## thortveitite-type In2Ge2O7 (C2/m), tungsten substituting for indium (WIn), on 1 of 6 sublattice sites
DFT (PBEsol) results
remark: doubtful: the moment doesn't fit the electron count, so bands are partly filled on this k-mesh
total spin moment ms of the cell: 1.444 μ_B
maximum local spin moment: 0.615 μ_B

## KNaPb2Br6 (R3), aluminum substituting for lead (AlPb) (site 1 of 2), on 1 of 6 sublattice sites
r2SCAN+rVV10 results
total spin moment ms of the cell: 1 μ_B
maximum local spin moment: 0.374 μ_B

## Sc2GaAl2N5 (R3m), neutral aluminum vacancy (VAl) (site 1 of 2), 40-atom host supercell
r2SCAN meta-GGA results
remark: doubtful
total spin moment ms of the cell: 2.969 μ_B
maximum local spin moment: 0.477 μ_B

## NaTl2AlF6 (Fm-3m), mercury substituting for thallium (HgTl), on 1 of 8 sublattice sites
DFT-LDA results
total spin moment ms of the cell: 0.997 μ_B
maximum local spin moment: 0.476 μ_B

## double perovskite MgLa2GeO6, lead substituting for lanthanum (PbLa), on 1 of 6 sublattice sites
DFT (PBEsol) results
total spin moment ms of the cell: 0.985 μ_B
maximum local spin moment: 0.186 μ_B

## BiCrO3 (Pnma), antimony substituting for bismuth (SbBi), on 1 of 8 sublattice sites
HSE06 hybrid DFT results
remark: not the ground state
total spin moment ms of the cell: 24 μ_B
maximum local spin moment: 2.597 μ_B

## MnCO3 (P2/c), tin substituting for carbon (SnC), on 1 of 6 sublattice sites
MGGAC results
remark: not the ground state
total spin moment ms of the cell: 30 μ_B
maximum local spin moment: 4.619 μ_B

## Ge3PO4F3 (P1), neutral fluorine self-interstitial (F(i)), 33-atom host supercell
DFT (PBEsol) results
total spin moment ms of the cell: 1 μ_B
maximum local spin moment: 0.207 μ_B

## Cs2V5O13 (I4mm), sulfur substituting for oxygen (S(O)) (site 4 of 4), on 1 of 26 sublattice sites
DFT (PBEsol) results
total spin moment ms of the cell: 1.984 μ_B
maximum local spin moment: 0.458 μ_B

## CsTlBr2 (R-3m), sulfur substituting for bromine (SBr), on 1 of 14 sublattice sites
DFT (PBEsol) results
total spin moment ms of the cell: 1 μ_B
maximum local spin moment: 0.426 μ_B

## CsO3Cl (R3m), tellurium substituting for chlorine (TeCl), on 1 of 7 sublattice sites
DFT (PBEsol) results
total spin moment ms of the cell: 1 μ_B
maximum local spin moment: 0.185 μ_B

## FeSeO4 (Pmn21), nitrogen substituting for oxygen (NO) (site 1 of 3), N doping level: 6.25%
r2SCAN meta-GGA results
remark: not the ground state
total spin moment ms of the cell: 17 μ_B
maximum local spin moment: 3.744 μ_B